Simulation summary

With rev-vdW-DF2, we obtain for the reaction Co(tmeda)Cl* → Co(tmeda)* + Cl* on Co/Si-terminated CoSi2(110) (tmeda: tetramethylethylenediamine) (remark: this method puts whole depositions too far uphill) a reaction energy (each species adsorbed separately) of -0.63 eV.
With RPBE on r2SCAN geometries, we obtain for Ta migration by the vacancy mechanism in AuAl2 in Fm-3m (on Al's site, paired with a vacancy of Al) (remark: not checked against measurements) a solute-vacancy binding energy (positive if they attract) of 0.50 eV.
Calculations on an O vacancy near the interface of amorphous Al2O3 on ZnO(11-20) (5.3 Å into the amorphous Al2O3 from interface 1, at a site bonded to 3 Al, Fermi level at the VBM of ZnO, against O2 molecules) with r2SCAN (remark: one site in one model; not converged with the cell's size; not checked against measurements) yield a formation energy (charge +1) of 4.62 eV.
With LDA, we obtain for strontium and tungsten co-doped Hf0.5Zr0.5O2, monoclinic P21/c polymorph, 3.12% and 3.12% of cation sites respectively (fully relaxed, single Hf15Zr15SrWO64 SQS) (remark: not checked against measurements) a mean optical permittivity of 5.22.
With r2SCAN, we obtain for the Fe_N defect in Ta2N (ditantalum nitride) in No. 162 (most stable of the symmetry-inequivalent sites) a Bader charge of Fe of -1.61 e, a magnetic moment of Fe of 0.59 μB, a relaxation volume of 12.1 Å³ and a shortest Fe-Ta distance of 2.32 Å.
With r2SCAN+rVV10, we obtain for octafluorocyclobutane adsorbed on hydroxylated bixbyite Y2O3(111), with 3.1 bridging OH per nm² (not dissociated, surface concentration 0.52E14 cm-2) a net Bader charge on the adsorbate of -0.07 e and a vacuum level shift on adsorption of -0.01 eV.
With RPBE, we obtain for O diffusion along the Σ17 (530)[001] symmetric tilt grain boundary in bcc Mo (remark: the same calculation in r2SCAN missed its lab check) a migration barrier of the interstitial O (along [001]) of 0.97 eV and a migration barrier of the interstitial O (along [3-50]) of 1.19 eV.
Calculations on the Ta_Si defect in Si2CN4 (silicon carbodiimide nitride) in No. 41 (growth conditions Δμ_Ta = -3.38 eV and Δμ_Si = -2.98 eV, measured from the elemental solids or gases) with r2SCAN with HSE06 band edges (remark: the host itself is unstable; the chemical potentials are unsure; the defect may not keep this charge in a larger cell; an unsure finite-size correction; not checked against measurements) yield a formation energy with Fermi level at valence band top (charge -4) of 23.53 eV.
Calculations on a single H adatom on V(110) with r2SCAN+rVV10 (remark: this method missed its lab check on barriers; the slab's magnetism may be an artefact) yield a hopping diffusion barrier in the easiest direction of 0.248 eV.
Calculations on the etch step *Hf + *OH + HF(g) + HF(g) → *Hf-F + HF(g) + H2O(g) (HF turning OH into H2O, with a second HF as the proton's relay) on hydroxylated m-HfO2(001) [7.6 bridging OH nm⁻²] (lateral cell area of 1.06 nm²) with ωB97M-V//r2SCAN+rVV10 (remark: not checked against measurements; a better way to the gas may need less) yield a desorption energy of both gaseous products of 1.95 eV.
With PBEsol on HSE06 geometries, we obtain for Al_B-O_N in hexagonal boron nitride (at the measured lattice, charge 0, spin 1/2, about Cs symmetry, nucleus: B with 3 N at 1.47 to 1.51 Å, with the most spin) an isotropic ¹¹B hyperfine coupling a of 21.5 MHz, an axial ¹¹B hyperfine coupling b (A∥ = a + 2b) of 16.3 MHz, a quadrupole coupling eQVzz/h of ¹¹B of 1.56 MHz and a net spin on the atom (in its Voronoi cell) of 0.265 electrons.
Calculations on an O atom (bonded to 3 In at 2.05 to 2.26 Å) in amorphous indium gallium zinc oxide with an atomic ratio of In:Ga:Zn = 5:1:3 (undefected host, quenched structure no. 5) with HSE06 on r2SCAN geometries (remark: such values missed their lab check; a learned potential made the glass) yield a quadrupole coupling C_Q of ¹⁷O of 5.05 MHz.
Calculations on the reaction Al(N(CH3)2)(Me-amd)* → Al(Me-amd)* + N(CH3)2* on Al-terminated NiAl(100) (Me-amd: N,N'-dimethylacetamidinate) with RPBE//rev-vdW-DF2 yield an activation barrier from the adsorbed reactant of 0.78 eV.
With HSE06, we obtain for Ge_Si-V_N in β-silicon nitride in No. 176 (minimum-energy configuration at every charge state) (remark: not checked against measurements) a lowest principal value of the elastic dipole (positive if it expands the crystal) (charge -1, Fermi level at the valence band top) of -10.1 eV, a middle principal value of the elastic dipole (positive if it expands the crystal) (charge -1, Fermi level at the valence band top) of -1.5 eV and a highest principal value of the elastic dipole (positive if it expands the crystal) (charge -1, Fermi level at the valence band top) of 16.6 eV.
Calculations on Si at the symmetric Σ5 (310)[001] tilt GB in W (bcc) (interstitial solute, areal density 3.15 nm⁻²) with PBEsol + SOC + Landauer transport (remark: the same calculation in r2SCAN missed its lab check on pure metals' clean boundaries; the solute changed the boundary's structure; the functionals differ widely on the added resistance; may not be converged) yield a specific resistance added to the clean boundary's of -0.050 fΩ m², a specific resistance of 1.19 fΩ m², a mean electron reflection probability of 49.0 % and a Landauer conductance per area of 0.4112 ×10¹⁵ S/m².
With r2SCAN+rVV10, we obtain for a gain peak (mostly the antisymmetric C-H stretch of CH3 bonded to Ga) in the infrared difference spectrum (after less before, reacting groups only, field normal to the surface, 20 cm-1 line width) of the step GaMe3 → GaMe2* + Me* on bare Ru(0001) (1.0 nm² cell) (remark: such values missed their lab check in r2SCAN+rVV10; the product may have lower forms) a harmonic wavenumber of 3112 cm-1.